{"compound": "bare Pt(111)", "system": "Pt atom (in C9H15Pt; bonded to 8 C) of the adsorbed product of the step Pt(MeCp)Me3 → C9H15Pt* + H* (Pt(MeCp)Me3 dissociates at a C-H bond of the ring's methyl), coverage 0.94 per nm²", "method": "r²SCAN ΔSCF on r²SCAN+rVV10 geometries", "remark": "its lab check passed, but had no case like this; the program warned about the relaxation's electronic state; the product may have lower forms; less sure for a transition metal in a compound", "initial-state part of the Pt 4f7/2 shift (relative to the substrate's own line) [eV]": 0.99}